Simulation summary

[PBEsol] InPd2Ni2Au2Ge [P3m1], at 3 GPa (remark: doubtful): density of states within about 0.4 eV of the Fermi energy = 0.765 states/eV per atom
[PBE] CoAgCu [P3m1], -1.5% biaxial strain in the (0001) plane: density of states within about 0.4 eV of the Fermi energy = 0.781 states/eV per atom, highest spin magnetic moment among all atomic sites = 1.641 μB, strain energy Es = 5.575 meV atom⁻¹, mean in-plane stress (negative in compression) = -4.957 GPa